We ran TPSS on Hf6O16SiSn in C2/m (remark: doubtful: it includes the strain energy of another functional's geometry) and found that its energy of mixing from Hf3SiO8 and Hf3SnO8 in the C2/m structure is 21.29 meV/atom.